{"formula": "amorphous In-Ga-Zn oxide (In:Ga:Zn = 1:4:1)", "case": "Ga atom (bonded to 5 O; to 4 O without the defect; 2.94 Å from the defect) at an O vacancy (charge +2; the missing O was bonded to 3 Ga; nearest metals Ga at 2.4 Å, Ga at 2.8 Å, Ga at 2.9 Å, Ga at 3.2 Å and Ga at 3.3 Å)", "xc": "r2SCAN", "remark": "such values missed their lab check; a learned potential made the glass; includes a lasting rearrangement of the glass", "⁷¹Ga quadrupole coupling constant (C_Q) [MHz]": -32.1, "quadrupole asymmetry parameter η": 0.40}
{"formula": "reaction of the HF2⁻ anion with ZrF3–OZr(OH)3 (model compound for ZrO2) that cleaves the Zr–O linkage in water", "case": "3 added explicit waters, c(etchant) = 1 mol/L, via initial addition of the new group to the metal", "xc": "ωB97M-V/SMD//B3LYP-D4", "remark": "this method missed its lab check; includes the metal's uptake of water; the metal may hold too few waters; forms with a further bridge, which can be much lower, were left out", "electronic energy of the second transition state relative to the separated reactants (Zr-F forms and Zr-O breaks) [kJ/mol]": -192.5}
{"formula": "Ru", "sg": "P63/mmc", "case": "ordered alloy with V substituting for 1 of 16 Ru atoms, P-6m2 Ru15V simulation cell, zero net charge", "xc": "r2SCAN", "average cell edge a reduced to the host unit cell [Å]": 2.701, "average lattice parameter c referred to the host unit cell [Å]": 4.264}
{"formula": "interstitial Mg in amorphous Ti38B25N37", "case": "relaxation started from the biggest holes in the network, averaged over sites", "xc": "r2SCAN", "remark": "a learned potential made the glass", "Bader charge of Mg at the saddle point of the lowest-barrier hop [e]": 1.66, "volume assigned to magnesium by Bader partitioning at the transition state of the lowest-activation-energy hop [Å³]": 5.1, "magnetic moment of Mg at the saddle point of the jump with the lowest migration barrier [μB]": 0, "closest-atom distance from Mg at the transition state of the lowest-barrier diffusion hop [Å]": 2.03}
{"formula": "complex of one nitrogen vacancy and 2 hydrogen atoms near the interface of Al2O3 on GaN(0001)", "case": "depth 4.1 Å in the GaN, Ga-polar (0001) face against Al2O3, interface 1", "xc": "r2SCAN", "remark": "one site in one model; the same calculation in HSE06 missed its lab check", "Fermi level position above the GaN VBM where the stable charge state changes between +3 and +1 [eV]": 0.30}
{"formula": "amorphous indium-zinc oxide (1:2 In:Zn)", "case": "O atom (bonded to 4 Zn; 3.65 Å from the defect) at an O vacancy with one H 3.9 Å away (charge -1; as H on metal; the missing O was bonded to 1 In and 3 Zn; the metals nearest to the vacant site are In at 1.7 Å, Zn at 1.8 Å, In at 2.4 Å, In at 2.5 Å and Zn at 3.2 Å)", "xc": "r2SCAN", "remark": "such values missed their lab check; a learned potential made the glass; it may ionize in a larger cell; metals trap two of the electrons, and in HSE06 such forms are almost never as stable as charge +1; includes a lasting rearrangement of the glass", "¹⁷O NMR quadrupolar coupling parameter C_Q [MHz]": 1.43, "quadrupole asymmetry parameter η": 0.75}
{"formula": "H interstitial near the m-ZrO2(001)/a-SiO2 interface", "case": "host a-SiO2, depth from interface 1: 1.5 Å, bonded neighbors: 1 O at q = +1, 1 Si at q = -1", "xc": "HSE06", "remark": "one site in one model; a metastable level; includes a wider rearrangement of the stack; the H stays a proton, with its electrons on the stack's own atoms; this method missed its lab check", "trap energy above the monoclinic ZrO2 valence band, 0/-1 transition [eV]": 3.31, "thermodynamic transition level (0/-1) below the monoclinic ZrO2 CBM [eV]": 1.90, "(0/-1) charge transition level above the VBM of amorphous SiO2 [eV]": 3.85, "E_CBM(a-SiO2) − ε(0/-1) [eV]": 3.62}
{"formula": "amorphous indium-zinc oxide (2:1 In:Zn)", "case": "In atom (bonded to 5 O; 3.64 Å from the defect) at interstitial H (charge -1; as a hydroxyl; nearest metals In at 2.4 Å, In at 2.5 Å, Zn at 2.6 Å, In at 2.7 Å and In at 2.8 Å)", "xc": "LAK on r2SCAN geometries", "remark": "such values missed their lab check, which had only other elements; a learned potential made the glass; it may ionize in a larger cell; metals trap two of the electrons, and in HSE06 such forms are almost never as stable as charge +1; includes a lasting rearrangement of the glass; the sign means little, as η is near 1", "¹¹⁵In nuclear quadrupole coupling constant (C_Q) [MHz]": 110}
{"formula": "amorphous In-Ga-Zn oxide (In:Ga:Zn = 2:1:2)", "case": "In atom (bonded to 5 O; to 6 O without the defect; 2.72 Å from the defect) at an O vacancy (charge 0; the missing O was bonded to 2 In, 1 Ga and 1 Zn; nearest metals Zn at 1.5 Å, Ga at 1.6 Å, In at 2.7 Å, In at 2.7 Å and Zn at 3.2 Å)", "xc": "HSE06 on r2SCAN geometries", "remark": "such values missed their lab check, which had only other elements; a learned potential made the glass", "¹¹⁵In nuclear quadrupole coupling constant (C_Q) [MHz]": -250}
{"formula": "wurtzite AlN", "sg": "P63mc", "case": "Ca_{Al}-Mg_{Al} associate, charge 0, spin 1, about Cs symmetry, nucleus: Ca with 4 N at 2.18 to 2.25 Å, part of the defect, 2.22 Å from the atom with the most spin", "xc": "PBEsol on HSE06 geometries", "remark": "the ground state is unsure; the isotropic part lacks core polarization", "isotropic ⁴³Ca hyperfine coupling a [MHz]": -1.89, "anisotropic ⁴³Ca hyperfine constant b (A∥ = a + 2b) [MHz]": -3.20}
{"formula": "Cl_O in amorphous In-Zn oxide (In:Zn = 1:5)", "case": "at the oxygen site bound to zinc at 1.98 and 2.01 Å and to indium at 2.16 and 2.23 Å prior to defect formation", "xc": "HISS", "remark": "a learned potential made the glass; not checked against measurements; one site in one model; may include the glass's own relaxation", "Fermi level, counted upwards from the conduction band minimum, at which the ion takes two electrons and parts into a neutral O vacancy and a distant ion (charge +1) [eV]": 0.68}
{"formula": "α-Al2O3", "sg": "R-3c", "case": "Rh_{Al}, charge -3, spin 1/2, about C1 symmetry, nucleus: Al with 6 O at 1.77 to 2.04 Å, 3.02 Å from the atom with the most spin", "xc": "r2SCAN on HSE06 geometries", "remark": "this charge is never the stable one; the isotropic part lacks core polarization", "²⁷Al Fermi contact coupling A_iso [MHz]": 6.69, "²⁷Al anisotropic hyperfine constant b (A∥ = a + 2b) [MHz]": 0.80}